When BaPdAg2In4 (space group R-3m) is calculated with HSEsol (remark: doubtful), the density of states within about 0.2 eV of the Fermi energy is 0.335 states/eV per atom.
We ran vdW-DF3-opt1 on the (010) surface of Y2CuAl3 (space group Cm) (11.1 Å film) (remark: doubtful) and found that its density of states within about 0.2 eV of the Fermi energy is 0.723 states/eV per atom.
When ScAuZnIn (space group F-43m) is calculated with WC (remark: doubtful), the density of states within about 0.2 eV of the Fermi energy is 0.368 states/eV per atom and the Fermi velocity averaged over the Fermi surface is 7.172 10⁵ m/s.
We ran r²SCAN+SOC on the (11-20) face of trigonal Sc3GeS2 (space group P-3m1, no. 164) (slab thickness = 3.7 Å) and found that its density of states within about 0.2 eV of the Fermi energy is 0.516 states/eV per atom.
We ran DFT-PBEsol on the (1 0 0) face of tetragonal FeCo5Zn2 (space group I4/mmm, no. 139) (slab thickness = 7.9 Å) and found that its density of states within about 0.2 eV of the Fermi energy is 0.996 states/eV per atom, its spin polarization near E_F is -65.88 % and its maximum spin magnetic moment on a single atom is 2.826 μ_B.
We ran mBEEF on a (10-10)-oriented film of MgYAl (thickness ~9 Å, Lu replacing the outermost Y atoms) and found that its density of states within about 0.2 eV of the Fermi energy is 1.046 states/eV per atom.
We ran SOGGA on a (100)-oriented film of LaAg2Zn2 (around 8 Å in thickness, indices relative to the ordered structure's axes, outermost Ag exchanged for Au) and found that its density of states within about 0.2 eV of the Fermi energy is 0.600 states/eV per atom.
We ran MVS on the (1 1 0) face of cubic TiNiCuAl (space group F-43m, no. 216) (slab thickness = 10.4 Å) and found that its density of states within about 0.2 eV of the Fermi energy is 0.569 states/eV per atom.
We ran MS0 on orthorhombic Hf2TiN (space group Immm, no. 71) and found that its density of states within about 0.2 eV of the Fermi energy is 0.530 states/eV per atom and its Fermi velocity averaged over the Fermi surface is 3.616 10⁵ m/s.
We ran PBEsol+SOC on a (001)-oriented film of CoNi2Al2 (around 7 Å in thickness, indices relative to the ordered structure's axes, outermost Ni exchanged for Cu) and found that its density of states within about 0.2 eV of the Fermi energy is 0.413 states/eV per atom, its maximum spin magnetic moment on a single atom is 0.311 μ_B and its maximum magnitude of the site-projected orbital moment is 0.009 μ_B.
When the (1 1 0) face of cubic TiIrPdCu (space group F-43m, no. 216) (slab thickness = 10.7 Å) is calculated with DFT-r2SCAN, the density of states within about 0.2 eV of the Fermi energy is 0.424 states/eV per atom.
We ran DFT-PBEsol on the (001) surface of BaAuGe2 (space group Cmcm) (6.7 Å film) (remark: doubtful) and found that its density of states within about 0.2 eV of the Fermi energy is 0.724 states/eV per atom.
When the (1 0 0) face of tetragonal ScNbSi (space group I4/mmm, no. 139) (slab thickness = 7.7 Å) is calculated with HISS, the density of states within about 0.2 eV of the Fermi energy is 0.802 states/eV per atom.
We ran DFT (LDA) on the (110) surface of Zr2CrZn (space group P4/mmm) (11.5 Å film) and found that its density of states within about 0.2 eV of the Fermi energy is 1.263 states/eV per atom, its spin polarization near E_F is -23.03 % and its maximum spin magnetic moment on a single atom is 2.119 μ_B.
When the (11-20) surface of MgSc2N (space group P63/mmc) (8.0 Å film) is calculated with DFT-HSE06, the density of states within about 0.2 eV of the Fermi energy is 0.741 states/eV per atom.
When the (11-20) face of rhombohedral MgLaPt4Al2 (space group R-3m, no. 166) (slab thickness = 6.4 Å) is calculated with DFT-HSE06, the density of states within about 0.2 eV of the Fermi energy is 0.447 states/eV per atom.
When the (1 1 0) face of tetragonal Ag9Cu (space group P4/m, no. 83) (slab thickness = 13.5 Å) is calculated with SCAN+rVV10, the density of states within about 0.2 eV of the Fermi energy is 0.277 states/eV per atom.
When the (001) surface of La4Pd2Ag5 (space group P2/m) (8.9 Å film) is calculated with DFT-HSE06, the density of states within about 0.2 eV of the Fermi energy is 0.625 states/eV per atom.
We ran DFT (LDA) on the (1 0 0) face of tetragonal U2Pt2In (space group P4_2/mnm, no. 136) (slab thickness = 7.4 Å) and found that its density of states within about 0.2 eV of the Fermi energy is 2.507 states/eV per atom, its spin polarization near E_F is 37.03 % and its maximum spin magnetic moment on a single atom is 1.881 μ_B.
When the (10-10) face of trigonal Mg3RhPt2 (space group P-3m1, no. 164) (slab thickness = 11.4 Å) is calculated with DFT-PBEsol, the density of states within about 0.2 eV of the Fermi energy is 0.405 states/eV per atom.
When Ti2Ru5Al3 (space group P2/m) is calculated with DFT-HSE06, the density of states within about 0.2 eV of the Fermi energy is 0.321 states/eV per atom.
When the (111) surface of Mg3Ga (space group Pm-3m) (10.0 Å film) is calculated with DFT (LDA) (remark: doubtful), the density of states within about 0.2 eV of the Fermi energy is 0.333 states/eV per atom.
When LaGa3 (space group C2/m) is calculated with BEEF-vdW, the density of states within about 0.2 eV of the Fermi energy is 0.268 states/eV per atom.
We ran DFT-PBEsol on the (0 0 1) face of orthorhombic Ti4NiAl7 (space group Immm, no. 71) (slab thickness = 12.0 Å) and found that its density of states within about 0.2 eV of the Fermi energy is 0.709 states/eV per atom.